DFT results

At the LDA level, BiCs2Rb [Fm-3m, #225] shows a formation energy of -0.4 eV per atom.
According to r2SCAN, delta-Ni3Nb (-1% uniaxial strain along [010]) has a lowest optical phonon at the zone centre (negative if imaginary) of 140.9 cm⁻¹.